DFT results

When Ta2NbCN2 (Amm2, no. 38) is calculated with AM05, the density of states N(E) averaged over approximately E_F ± 0.2 eV is 0.238 states/eV per atom.

When ZrTiSi2 (Pmn21) (+1% biaxial strain in the (010) plane) is calculated with DFT-PBE, the density of states N(E) averaged over approximately E_F ± 0.2 eV is 0.308 states/eV per atom, the energy relative to the unstrained structure is 2.657 meV per atom and the average in-plane normal stress (+ tensile, − compressive) is 2.615 GPa.

When ScGe2GaTe5 (P3m1, no. 156) is calculated with DFT (LDA), the density of states N(E) averaged over approximately E_F ± 0.2 eV is 0.344 states/eV per atom.

We ran WC on tetragonal chromium monoboride (-1.5% strain applied along the [100] axis) and found that its density of states N(E) averaged over approximately E_F ± 0.2 eV is 0.511 states/eV per atom.

When AlB2-type holmium diboride (ε_biax = +1% in the (0001) plane) is calculated with DFT (LDA) (remark: doubtful), the density of states N(E) averaged over approximately E_F ± 0.2 eV is 4.492 states/eV per atom and the spin polarization near the Fermi level is -93.09 %.

We ran PBE+D3(BJ) on gold (Au) and found that its density of states N(E) averaged over approximately E_F ± 0.2 eV is 0.285 states/eV per atom and its average Fermi velocity is 13.44 10⁵ m/s.

When A15 Mo3Pt (Pm-3n) is calculated with TPSS, the density of states N(E) averaged over approximately E_F ± 0.2 eV is 0.985 states/eV per atom.

We ran DFT-PBE on NaLaTa2O6 (P4/mmm) (+2% biaxial strain in the (110) plane) and found that its density of states N(E) averaged over approximately E_F ± 0.2 eV is 0.289 states/eV per atom.

We ran DFT-r2SCAN on Ca2SnPBr3 (P4/mmm, no. 123) (+1.5% [100] uniaxial strain, lateral dimensions fixed) and found that its density of states N(E) averaged over approximately E_F ± 0.2 eV is 0.089 states/eV per atom, its energy relative to the unstrained structure is 1.676 meV per atom and its uniaxial normal stress (compression negative) is 1.240 GPa.

We ran PW91 on BiPd (R-3m, no. 166) and found that its density of states N(E) averaged over approximately E_F ± 0.2 eV is 0.459 states/eV per atom and its average Fermi velocity is 8.979 10⁵ m/s.

We ran DFT-r2SCAN on BiSbTe3 (Cm, no. 8) (P = 1 GPa) (remark: doubtful) and found that its density of states N(E) averaged over approximately E_F ± 0.2 eV is 0.037 states/eV per atom.

We ran DFT (LDA) on In2SbBi (P4mm) (+2.4% biaxial strain in the (110) plane, other dimensions held) (remark: doubtful) and found that its density of states N(E) averaged over approximately E_F ± 0.2 eV is 0.292 states/eV per atom and its energy relative to the unstrained structure is 8.722 meV per atom.